First-principles data

DD-PBE0 on HSE06 geometries gives Au on Si's site next to interstitial Li in diamond cubic Si (Fd-3m) (charge 0, spin 1, about C3v symmetry, nucleus: Au with 4 Si at 2.36 to 2.45 Å and 1 Li at 2.48 Å, part of the defect and with the most spin) (remark: transition-metal guests' couplings missed their lab check; the ground state is unsure; the orbital term is left out, and may be large) an isotropic part of the ¹⁹⁷Au hyperfine tensor of -23.5 MHz and a gold-197 anisotropic hf parameter b (A∥ = a + 2b) of -7.66 MHz.